1. trigonal Ta<sub>7</sub>NbC<sub>4</sub> (P3m1), Ge-for-C substitution (Ge<sub>C</sub>) (site 4 of 4), 1 of 16 replaced: r2SCAN+SOC (remark: doubtful) substitution energy E<sub>sub</sub> 5.2 eV
2. rhombohedral YRhAl<sub>4</sub>Ge<sub>2</sub> (R-3m): LDA near-Fermi-level density of states (DOS, window half-width ≈ 0.4 eV) 0.273 states/eV per atom
3. Pb6S2SeTe3 (C2/m), (010) surface, 13.2 Å film: HISS E<sub>vac</sub> − E<sub>CBM</sub> 3.5 eV
4. tetragonal Y<sub>2</sub>Ni<sub>3</sub>ZnGa<sub>4</sub> (P-4m2): HSE06 near-Fermi-level density of states (DOS, window half-width ≈ 0.4 eV) 0.473 states/eV per atom
5. InSbSTe2 (Pm): vdW-DF direction-averaged hole mass m<sub>h</sub> (harmonic mean) 0.483 m_e
6. Co3Si (I4/mmm), (100) surface, 3.5 Å film: PBEsol+SOC near-Fermi-level density of states (DOS, window half-width ≈ 0.2 eV) 1.665 states/eV per atom, largest local magnetic moment (spin contribution) 1.722 μ_B, largest magnitude of the atomic orbital moment μ<sub>L</sub> 0.105 μ_B
7. tetragonal YGe<sub>2</sub>NbO<sub>8</sub> (I-4m2), Al-for-Ge substitution (Al<sub>Ge</sub>) (site 1 of 2), 1 of 8 replaced: PET-OMat-S+D3(BJ) (machine-learned potential) substitution energy E<sub>sub</sub> -2.2 eV
8. cubic AuInSn (F-43m), Zn-for-In substitution (Zn<sub>In</sub>), 1 of 8 replaced: r2SCAN (remark: doubtful) near-Fermi-level density of states (DOS, window half-width ≈ 0.4 eV) 0.299 states/eV per atom
9. tetragonal TaTi<sub>3</sub>Mo<sub>2</sub>Pt<sub>2</sub> (I4mm): PBEsol B<sub>0</sub> 214 GPa
10. orthorhombic Pb<sub>4</sub>SnSe<sub>2</sub>Te<sub>3</sub> (010) (Imm2), film 9.5 angstroms in thickness: r2SCAN ionization potential 4.6 eV
11. hexagonal Sc<sub>3</sub>Ga<sub>4</sub>Ge<sub>2</sub> (P-62m): r2SCAN formation energy per atom -0.6 eV per atom
12. L12 AgCu3 (Pm-3m), (111) surface, 8.6 Å film: LDA (VWN) calculated band gap 0.0 eV
13. tetragonal K<sub>2</sub>SCl<sub>4</sub>Br<sub>2</sub> (I4/m): PBEsol Debye temperature from elastic wave velocities 170.1 K
14. tetragonal MgSc<sub>2</sub>Au<sub>2</sub> (100) (P4/mbm), film 11.5 angstroms in thickness: HSE06 WF 3.5 eV
15. MgZnSi2O6 (C2/c), (001) surface, 9.9 Å film: HSE06 ionization potential 7.6 eV
16. monoclinic CsCaMnCl<sub>6</sub> (100) (C2), film 13.8 angstroms in thickness: HSE12 net magnetization 0.4 Bohr magnetons per atom
17. monoclinic AsS<sub>2</sub> (C2): r2SCAN+D3(BJ)-ATM direction-averaged hole mass m<sub>h</sub> (harmonic mean) 0.641 m_e
18. tetragonal Ag<sub>5</sub>Cu (P4/mmm), neutral Ag self-interstitial (Ag<sub>i</sub>), periodic cell with 24 atoms: HSE06 near-Fermi-level density of states (DOS, window half-width ≈ 0.4 eV) 0.219 states/eV per atom
19. HfZrAsP (R3m), (11-20) surface, 5.5 Å film: r2SCAN specific surface energy 1.8 J m-2
20. Au2Cu3Al2, (001) film, about 13 Å thick (on the ordered crystal's own axes): r2SCAN near-Fermi-level density of states (DOS, window half-width ≈ 0.2 eV) 0.359 states/eV per atom
21. Li3CuCl4 (R3m), O substituting for Cl (site 4 of 4), 1 in 16: HSE06 calculated largest energy gap near the Fermi level 3.302 eV, calculated energy gap between occupied and unoccupied states 0.441 eV, total spin magnetic moment of the cell 1 μ_B, largest local magnetic moment (spin contribution) 0.553 μ_B
22. tetragonal PdRh<sub>2</sub>S<sub>4</sub> (I4<sub>1</sub>/amd), neutral S antisite on the Rh site (S<sub>Rh</sub>), periodic cell with 28 atoms: r2SCAN average outward breathing displacement of the defect's nearest neighbours 0.015 Å, max. displacement of host atoms 0.062 Å
23. Ta2N (P-31m), Se substituting for N (site 2 of 2), 1 in 9: r2SCAN+SOC substitution energy E<sub>sub</sub> 5.5 eV
24. tetragonal Zr<sub>10</sub>AlSnSb<sub>4</sub> (I422), Cd-for-Sb substitution (Cd<sub>Sb</sub>), dopant: Cd, 12.5%: PBEsol near-Fermi-level density of states (DOS, window half-width ≈ 0.4 eV) 0.781 states/eV per atom